Calculated properties

According to DFT (PBEsol), Al3AgCuSc [P6_3/mmc] (remark: doubtful: the cell and its end members may not have kept one structure) has a formation energy referenced to the P6/mmm phases of ScCu2Al3 and ScAg2Al3 of 20.67 meV/atom.